A neutral V(Hf) center (11-fold site) in Hf2Ge (P-62m) (27-atom cell, Ge-rich) was studied in optPBE-vdW (remark: doubtful: it includes the strain energy of another functional's geometry), where its defect formation energy equals 2.41 eV.
The (100) surface of Cd2SnGeAs4 (I-42m) (11.8 Å film) was studied in r2SCAN meta-GGA, where its ionization potential equals 5.16 eV.
Within DFT (PBEsol), a neutral Ge(Pd) center (site 2 of 3) in Sr2Pd4Ge3Si (P-4m2) (30-atom cell) is found to have an electronic density of states near the Fermi level (within about 0.4 eV) of 0.438 states/eV per atom.
A W(Ge) center in pyrite-type GeN2 (Pa-3) (1 in 8) was studied in r2SCAN meta-GGA (remark: doubtful), where its largest local spin magnetic moment μ_spin equals 1.089 μ_B.
Within rSCAN, SrCa3Zr4O12 (Pm) (remark: doubtful: it includes the strain energy of another functional's geometry) is found to have a ΔH_mix relative to SrZrO3 (Pnma) and CaZrO3 (Pnma) of 7.105 meV atom⁻¹.
Within HSE06 hybrid DFT, VRuTe3 (R-3) (remark: doubtful) is found to have a cell volume per atom of 23.6 Å^3/atom.
Within SCAN+rVV10, the (1 0 0) face of FeCuAl (P4/nmm) (4.4 Å film) is found to have a WF of 4.19 eV.
The (0 0 1) face of SrGeN2 (P21/c) (10.5 Å film) was studied in SCAN+rVV10, where its conduction band minimum below the vacuum level equals 1.65 eV.
The (010) surface of Au4CuGa (Cmmm) (21.7 Å film) was studied in vdW-DF-C09 (remark: doubtful: it includes the strain energy of another functional's geometry), where its surface energy σ equals 1.33 J m-2.
Within r2SCAN+D3(BJ), a 2D sheet of BiTe2 (C2/m) (3 layers) (remark: doubtful) is found to have an effective mass of electrons of 0.41 m_e.
A neutral V(Hg) center (site 1 of 3) in Cd2Hg3STe4 (Cm) (30-atom cell) was studied in HSE06 hybrid DFT, where its calculated widest gap in the density of states around EF equals 0.286 eV and its calculated energy gap between occupied and unoccupied states equals 0.000 eV.
The (10-10) face of Cu2Al (P-3m1) (10.7 Å film) was studied in EAM (force field) (remark: doubtful: the cell's symmetry or starting geometry may have kept it from a lower structure), where its surface energy σ equals 1.39 J m-2.
Within HSE12s, PdNi5 (P-62m) is found to have a magnetization M of 0.80 μ_B/atom.
The (10-10) face of PdNi2Au3Sn6 (P-3m1) (3.6 Å film) was studied in HSE06 hybrid DFT, where its electronic density of states near the Fermi level (within about 0.2 eV) equals 0.459 states/eV per atom.
Within DFT (PBEsol), a neutral Vac(Mo) center (next to 8 V) in V4Mo3 (R-3m) (28-atom cell) is found to have an electronic density of states near the Fermi level (within about 0.4 eV) of 0.964 states/eV per atom.
Os2SiGe (P21) was studied in TPSS, where its cell volume per atom equals 14.0 Å^3/atom.